Crystal	Space group	Functional	Remark	Mixing energy relative to Mg and Zn in the P63/mmc structure [meV/atom]
MgZn	Pmma	DFT (PBE)	doubtful: the cell and its end members may not have kept one structure	-84.14